DFT results

1. vanadium digermanide (VGe2) [Fddd, #70]: MACE-MPA-0 (machine-learned potential) atomic volume 15.8 Å³/atom
2. V2InGe [P4/mmm, #123]: PET-OMat-S (machine-learned potential) formation energy 0.07 eV/atom
3. K2Pd2CoS4 [Fmmm, #69], spins alternating (100) planes: hybrid DFT (HSE06) total magnetic moment per atom 0.00 μB per atom
4. CuSiBiS [R3m, #160]: DFT (r2SCAN) electron effective mass m* 0.20 m0
5. WMo4Ge3 [I4/mcm, #140]: PET-MAD-S 1.6 (machine-learned potential) lowest zone-centre optic mode frequency (negative when imaginary) 90.70 cm-1
6. HfZr2Pt4As4 [Pm, #6]: TPSS theoretical E_gap 0.00 eV
7. Ba2AgSbO6 [I4/m], +2.4% uniaxial strain along [001]: hybrid DFT (HSE06) theoretical minimum direct energy gap 2.295 eV, total energy per atom referenced to zero strain 2.186 meV atom⁻¹, σ (uniaxial, tension positive) 1.975 GPa
8. Hf2PtS6 [R-3, #148], at 2 GPa: r²SCAN+D3(BJ) (remark: doubtful) n at 589 nm 3.763, optical constant k at λ = 589 nm 1.421
9. NaCl-type zinc selenide, at 2 GPa: rSCAN D(E) averaged from about 0.2 eV below to about 0.2 eV above E_F 0.269 states/eV per atom, mean Fermi velocity ⟨v_F⟩ 4.287 10⁵ m/s
10. BaIrPb [P4/nmm]: hybrid DFT (HSE06) atomic volume 29.6 Å³/atom
11. AgAu2AsTe4 [I-42m, #121]: DFT (r2SCAN) mass per unit volume 7.294 g cm⁻³, mean nearest-neighbour distance 2.709 angstrom, a-axis length 6.332 angstrom, unit-cell edge length c 12.35 angstrom, average Au-site bond length (4 nearest neighbors) 2.699 angstrom
12. V2PdNi3 [P4/mmm]: hybrid DFT (HSE06) theoretical E_gap 0.00 eV
13. MgAu2SiTe4 [I-42m, #121]: hybrid DFT (HSE06) theoretical E_gap 0.70 eV
14. Y5SeP4 [R-3m, #166], on the lattice of Sc5SeP4: DFT-PBEsol D(E) averaged from about 0.2 eV below to about 0.2 eV above E_F 0.169 states/eV per atom
15. C5H4N2O3Te2 [P-1, #2]: DFT (LDA) harmonic mean of the directional hole effective masses 1.839 m0
16. RbCN [Pmmn, #59]: DFT (r2SCAN) theoretical minimum direct energy gap 5.919 eV